DFT results

With r²SCAN, we obtain for As on N's site at the prismatic stacking fault on (11-20) in GaN (space group P63mc) (with a shift of 1/2[1-101], charge 0) a net atomic charge of As from Bader analysis, site nearest the fault plane of -1.05 e, a shortest interatomic distance from As at the site adjacent to the fault plane (closest site) of 2.25 Å, a net atomic charge of As from Bader analysis, far from the fault of -1.03 e, a shortest interatomic distance to As at a site far from the fault of 2.255 Å and a relaxation volume at a bulk-like site far from the fault plane of 17.3 Å3.
With r²SCAN, we obtain for a defect pair of Al on a lattice site and As on a lattice site in Ge-I (at the measured lattice, charge 0, atom: As with 1 Al at 2.48 Å and 3 Ge at 2.48 Å, part of the defect) a ground-state Bader charge of As of -0.76 e.
Calculations on As on Ga's site next to a vacancy of Ga in zinc-blende GaAs (space group F-43m) (charge -1, atom: As with 3 Ga at 2.40 to 2.42 Å, 2.2 Å from the defect) with r²SCAN yield a ground-state Bader charge of As of -0.52 e and an As Bader charge variation ΔQ with respect to the perfect lattice of 0.15 e.
With r²SCAN, we obtain for Ga-site Ti in CuAu-I ordered In0.5Ga0.5As (space group No. 115) (In and Ga in alternate (001) planes (the real alloy is mostly random), charge +1) a mean QTAIM charge q(As) of 4 atoms 2.5 Å from the centre of the defect of -0.88 e, a mean QTAIM charge q(In) of 8 atoms 4.2 Å from the centre of the defect of 0.71 e and a mean QTAIM charge q(Ga) of 4 atoms 4.2 Å from the centre of the defect of 0.68 e.